Computed values

Compound  Symmetry  Case  Theory  Remark  Result
fluorite-type CoSi2  Fm-3m  +2% uniaxial strain along [110], other dimensions held  GFN1-xTB (tight binding)  -  strain energy per atom 4.086 meV atom⁻¹; applied uniaxial stress (σ > 0 for tension) 4.549 GPa
body-centered cubic tantalum metal  -  (001)-plane biaxial strain: +3%  r2SCAN  doubtful  strain energy per atom 22.01 meV atom⁻¹
white tin (tin)  -  (001)-plane biaxial strain: +0.8%  WC  doubtful  strain energy per atom 1.220 meV atom⁻¹
AlBN2  No. 160  (11-20)-plane biaxial strain: -3%  PBE  -  strain energy per atom 27.96 meV atom⁻¹; direction-averaged in-plane stress σip (positive for tension) -17.90 GPa
lead titanium oxide  No. 99  (001)-plane biaxial strain: +3%  PET-OMAD-S (machine-learned potential)  -  strain energy per atom 11.28 meV atom⁻¹; direction-averaged in-plane stress σip (positive for tension) 5.336 GPa
rock-salt calcia  No. 225  under uniaxial strain of +1.5% in the [001] direction  PET-MAD-S 1.6+D3(BJ) (machine-learned potential)  -  strain energy per atom 1.873 meV atom⁻¹; applied uniaxial stress (σ > 0 for tension) 2.866 GPa
Na3As-type lithium phosphide  -  (0001)-plane biaxial strain: -1%  MS2  -  strain energy per atom 1.253 meV atom⁻¹; direction-averaged in-plane stress σip (positive for tension) -1.408 GPa
fcc calcium  No. 225  (111)-plane biaxial strain: +2%, cell clamped out of plane  MEAM (force field)  -  strain energy per atom 4.379 meV atom⁻¹; direction-averaged in-plane stress σip (positive for tension) 0.765 GPa
Ga2AlAs3  No. 119  +2.25% uniaxial deformation along [100], cell otherwise fixed  GFN1-xTB (tight binding)  -  strain energy per atom 3.411 meV atom⁻¹; applied uniaxial stress (σ > 0 for tension) 2.028 GPa
lithium borocarbide  No. 194  under uniaxial strain of -0.5% in the [1-100] direction  PBE  -  strain energy per atom 0.416 meV atom⁻¹; applied uniaxial stress (σ > 0 for tension) -3.169 GPa
nickel monoboride  No. 63  (100)-plane biaxial strain: -2.4%, cell clamped out of plane  PET-OMAD-S (machine-learned potential)  -  strain energy per atom 19.06 meV atom⁻¹; direction-averaged in-plane stress σip (positive for tension) -16.99 GPa
ordered Sc0.5Al0.5N  No. 115  (001)-plane biaxial strain: +2%, cell clamped out of plane  PBE  -  strain energy per atom 10.17 meV atom⁻¹; direction-averaged in-plane stress σip (positive for tension) 6.387 GPa
wurtzite aluminum nitride  -  (0001)-plane biaxial strain: -1%  PET-MAD-S 1.6 (machine-learned potential)  -  strain energy per atom 2.971 meV atom⁻¹; direction-averaged in-plane stress σip (positive for tension) -4.666 GPa
AlBNP  P3m1  +2.4% biaxial strain in the (0001) plane  PET-MAD-S 1.6 (machine-learned potential)  -  strain energy per atom 16.24 meV atom⁻¹; direction-averaged in-plane stress σip (positive for tension) 9.039 GPa
cubic aluminum antimonide  -  under uniaxial strain of +2.25% in the [111] direction  PET-OMat-S (machine-learned potential)  -  strain energy per atom 4.082 meV atom⁻¹; applied uniaxial stress (σ > 0 for tension) 1.918 GPa
antifluorite Rb2S  Fm-3m  +1.6% biaxial strain in the (001) plane, other dimensions held  MS2  -  strain energy per atom 1.537 meV atom⁻¹; direction-averaged in-plane stress σip (positive for tension) 0.638 GPa
Nb  Im-3m  -1% uniaxial strain along [110]  GFN1-xTB (tight binding)  -  strain energy per atom 0.395 meV atom⁻¹; applied uniaxial stress (σ > 0 for tension) -1.008 GPa
2H-tin(IV) sulfide  No. 164  (0001)-plane biaxial strain: +2%  SevenNet-l3i5+D3(BJ) (machine-learned potential)  -  strain energy per atom 7.568 meV atom⁻¹; direction-averaged in-plane stress σip (positive for tension) 2.575 GPa
CaZn2Sb2  P-3m1  +2% biaxial strain in the (0001) plane, other dimensions held  r2SCAN  -  strain energy per atom 7.919 meV atom⁻¹; direction-averaged in-plane stress σip (positive for tension) 2.349 GPa
YAlN2  No. 156  (0001)-plane biaxial strain: +2%, cell clamped out of plane  PET-OMat-S (machine-learned potential)  -  strain energy per atom 9.916 meV atom⁻¹; direction-averaged in-plane stress σip (positive for tension) 5.225 GPa
SrGaGeH  No. 156  (0001)-plane biaxial strain: +3%, cell clamped out of plane  MS2  -  strain energy per atom 15.74 meV atom⁻¹; direction-averaged in-plane stress σip (positive for tension) 4.443 GPa
zinc-blende beryllium selenide  No. 216  under uniaxial strain of +1.2% in the [110] direction  PBE  -  strain energy per atom 1.057 meV atom⁻¹; applied uniaxial stress (σ > 0 for tension) 1.583 GPa
wurtzite ZnO  P63mc  +1% biaxial strain in the (0001) plane  PET-MAD-S 1.6 (machine-learned potential)  -  strain energy per atom 1.628 meV atom⁻¹; direction-averaged in-plane stress σip (positive for tension) 2.195 GPa
β-cristobalite silicon dioxide  No. 122  under uniaxial strain of +1% in the [001] direction  Vashishta (force field)  -  strain energy per atom 0.211 meV atom⁻¹; applied uniaxial stress (σ > 0 for tension) 0.471 GPa
zinc-blende aluminum arsenide  No. 216  +2.25% uniaxial deformation along [111], cell otherwise fixed  LAK  -  strain energy per atom 5.569 meV atom⁻¹; applied uniaxial stress (σ > 0 for tension) 3.336 GPa
potassium telluride  No. 225  (001)-plane biaxial strain: +1%  PBE  -  strain energy per atom 0.727 meV atom⁻¹; direction-averaged in-plane stress σip (positive for tension) 0.245 GPa
ScInAlN3  No. 156  under uniaxial strain of +1% in the [0001] direction  PET-OMat-S (machine-learned potential)  -  strain energy per atom 1.283 meV atom⁻¹; applied uniaxial stress (σ > 0 for tension) 3.755 GPa
NaTlO2  No. 166  (0001)-plane biaxial strain: -1%  PET-MAD-S 1.6 (machine-learned potential)  -  strain energy per atom 1.879 meV atom⁻¹; direction-averaged in-plane stress σip (positive for tension) -2.282 GPa
cubic cerium(IV) oxide  -  (001)-plane biaxial strain: +1.5%  PET-OMat-S+D3(BJ) (machine-learned potential)  -  strain energy per atom 6.988 meV atom⁻¹; direction-averaged in-plane stress σip (positive for tension) 5.515 GPa
galena (lead sulphide)  -  (111)-plane biaxial strain: -1.5%  PW91  -  strain energy per atom 3.217 meV atom⁻¹; direction-averaged in-plane stress σip (positive for tension) -1.252 GPa
MgGeN2  P3m1  +1.5% biaxial strain in the (0001) plane  r2SCAN  -  strain energy per atom 5.357 meV atom⁻¹; direction-averaged in-plane stress σip (positive for tension) 4.838 GPa
HfSiC2  No. 115  (001)-plane biaxial strain: -1%  PBE  -  strain energy per atom 2.582 meV atom⁻¹; direction-averaged in-plane stress σip (positive for tension) -2.776 GPa